Calculated properties

1. Rb2MgBr2Cl2 (space group I4/mmm), on the lattice of Cs2MgBr2Cl2: GGA-PBEsol electron effective mass 0.37 electron masses
2. A-type yttrium(III) oxide: GLLB-SC electron effective mass 0.88 electron masses
3. InScZnO4 (space group R3m), -1% biaxial strain in the (0001) plane: revTPSS electron effective mass 0.25 electron masses
4. GeH3Cl (space group Cmc21): r2SCAN+rVV10 electron effective mass 0.58 electron masses